First-principles data

TaWN2(100) slab [Imm2, no. 44], 4.4 Å thick layer | PBE | work function Φ: 4.1 eV
ZrPtGe2(100) slab [Pmn21, no. 31], 4.1 Å thick layer | PBEsol | work function Φ: 4.5 eV
CuAl2-type Zr2Ni(101) slab, 8.2 Å thick layer | r2SCAN | work function Φ: 3.5 eV
LaB5C [P4mm], (110) surface, 14.7 Å film | optB88-vdW | work function Φ: 4.7 eV
Heusler LuCu2In [Fm-3m], (110) surface, 9.3 Å film | PBE+D3 | work function Φ: 3.9 eV
VMn [Pm-3m], (110) surface, 8.0 Å film | PBE (remark: doubtful) | work function Φ: 4.5 eV
α-zirconium(10-10) slab [P63/mmc, no. 194], 11.0 Å thick layer | LDA | work function Φ: 4.2 eV; vs observed: Zr (P63/mmc): work function = 4.09 eV
CoAg(10-10) slab [R-3m, no. 166], 6.2 Å thick layer | PBEsol | work function Φ: 4.7 eV
Nb2C, (10-10) film, about 8 Å thick, with V for the outermost Nb | PBE (remark: doubtful) | work function Φ: 3.4 eV
alpha-zirconium monosilicide(100) slab, 7.0 Å thick layer | PBEsol | work function Φ: 2.4 eV
GeIn2Te4, neutral germanium vacancy (VGe) in a sheet, 28-atom supercell | LDA | work function Φ: 5.6 eV
NbReSi4 [C2/m], (100) surface, 4.0 Å film | PBE | work function Φ: 4.5 eV